DFT results

Task: estimate the BEEF-vdW result for rhombohedral RuTe<sub>3</sub>V [R-3, #148].
Answer: calculated band-gap energy 0.00 eV

Task: estimate the HSE12s result for the (010) face of cementite-type CCr<sub>3</sub> (film 9.9 angstroms in thickness).
Answer: calculated band-gap energy 0.00 eV

Q: What does HSE12s give for the (10-10) face of hexagonal NbPdSi [P-62m, #189] (film 14.8 angstroms in thickness)?
A: The calculated band-gap energy is 0.00 eV.

Q: What does DD-PBE0 give for monoclinic C<sub>3</sub>GaNSi<sub>3</sub> [Pm, #6]?
A: The calculated band-gap energy is 3.73 eV.